* α-quartz O₂Si (P3₂21, No. 154), H–F complex (Hᵢ–F_{O}), charge +1, spin 1/2, about C1 symmetry, nucleus: O with 2 Si at 1.59 to 1.64 Å, 2.34 Å from the atom with the most spin: DD-PBE0 on HSE06 geometries (remark: this charge is never the stable one) isotropic ¹⁷O HFCC -13.2 MHz, anisotropic ¹⁷O hyperfine coupling constant b (A∥ = a + 2b) -9.86 MHz, e²qQ/h for ¹⁷O -5.33 MHz, spin density integrated over the atom's Voronoi cell 0.049 electrons
* monoclinic HfO₂ (P2₁/c, No. 14), Ni incorporated on the Hf sublattice (Ni_{Hf}), charge -2, spin 1, about C1 symmetry, nucleus: O with 3 Hf at 2.10 to 2.19 Å and 1 Ni at 2.20 Å, 2.2 Å from the atom with the most spin: DFT-HSE06 isotropic ¹⁷O HFCC -15.3 MHz, anisotropic ¹⁷O hyperfine coupling constant b (A∥ = a + 2b) -3.00 MHz, e²qQ/h for ¹⁷O -1.10 MHz, quadrupole asymmetry parameter 0.35, spin density integrated over the atom's Voronoi cell 0.027 electrons, s-projected spin magnetization within the atom's PAW sphere 0.004 electrons